Simulation summary

Compound  Functional  Remark  Activation barrier relative to the adsorbed reactant [eV]
bond scission of adsorbed BHN(CH3)2 that gives BN(CH3)2* and H* on molybdenum (111)  rev-vdW-DF2  this method missed its lab check  0.23